Computed values

## Sr2CoScAsO3 in P4/nmm, dilute Mg solute
DFT (r2SCAN) results
remark: it replaces Sc
dissolution energy at saturation: 0.19 eV
solute misfit volume: -1.0 Å³ per solute atom

## PtSe (platinum selenide) in P42/mmc, no. 131, (102) face, top layer a half-occupied layer of Pt, then PtSe2, from the bulk band edges
hybrid DFT (HSE06) results
electron affinity χ: 5.0 eV

## Sr3AlP3 (strontium aluminum phosphide) in Cmce, no. 64, H_i defect
hybrid DFT (HSE06) results
(+/−) level relative to the valence band maximum: 1.42 eV
(+/−) level's depth below the conduction band minimum: 0.38 eV

## rock-salt ZrN, vacancy-mediated C diffusion on the N sublattice
DFT (r2SCAN) results
3D migration barrier: 4.72 eV
maximum saddle-point energy of jumps in which the solute moves: 4.72 eV

## SrAuZn2Al in Imm2, (112) surface, ending in Au over SrZnAl
DFT (r2SCAN) results
work function Φ: 3.5 eV

## double perovskite La2MgIrO6 (010), top layer a half-occupied layer of O, then a half-occupied layer of O, La, O, MgIr, O, La and 2 O, from the bulk band edges
DFT (r2SCAN) results
valence band maximum below the vacuum level: 4.4 eV

## C4H8CuN4O8 (110) in C2/c, no. 15, top layer 2 H, then O, from the bulk band edges
r2SCAN+rVV10 results
electron affinity χ: 4.4 eV

## CuIn2AsSe2 (103) in I-4m2, no. 119, top layer a half-occupied layer of CuIn2, then Se
r2SCAN+rVV10 results
avg. surface energy γs: 0.85 J/m²
directionally averaged mean tensile surface stress f: 1.0 N/m

## BaGa(BO3)F2 in P63/m, no. 176, O_F defect
r2SCAN with HSE06 band edges results
ZPL (e⁻ capture at q = 0): 4.52 eV
reorganization energy for electron capture by the q = 0 defect: 1.57 eV
mean phonon energy ħω for electron capture at q = 0: 52 meV
S (Huang–Rhys, lower bound) for e⁻ capture at q = 0: 30.3
classical energy barrier to non-radiative electron capture by the defect in charge state 0: 1.38 eV
peak photon energy emitted if electron capture by the 0 charge state is radiative: 2.95 eV

## MnWO4 (manganese tungsten oxide) in P2/c, no. 13, (110) face, top layer O, then O, from the bulk band edges
r2SCAN+U results
electron affinity χ: 4.8 eV

## pseudowollastonite-type BaGeO3, H_i defect
DD-RSH-CAM results
(+/−) level relative to the valence band maximum: 5.90 eV
(+/−) level's depth below the conduction band minimum: 1.84 eV

## C14H10CdN6S2 in P-1
r2SCAN+rVV10 results
exfoliation energy per unit area: 14.5 meV/Å^2
exfoliation energy E_exf: 24 meV/atom
monolayer IP: 5.68 eV
depth of the monolayer conduction band minimum below the vacuum level: 3.50 eV

## Sr(NO3)2 in Pa-3, neutral N vacancy, N-rich
DFT (r2SCAN) results
E_f: 2.8 eV

## Li2ZnSnSe4 (lithium zinc tin selenide) in Pc, no. 7, Li_Zn defect, in the growth that favours it most
r2SCAN with HSE06 band edges results
E_form at the VBM (q = +1): 0.52 eV
E_form at the VBM (q = 0): 0.84 eV
E_form at the VBM (q = -1): 1.38 eV

## weberite-type Y3TaO7 in C2221, no. 20, Va_Y⁰ defect, site 8c at 0.23 0.27 0.26, Y-rich
DFT (r2SCAN) results
E_f: 12.6 eV

## ordered Mg0.25Zn0.75Se in P-43m, no. 215, Va_Se defect
hybrid DFT (HSE06) results
(2+/0) level relative to the valence band maximum: 1.59 eV
(2+/0) level's depth below the conduction band minimum: 1.04 eV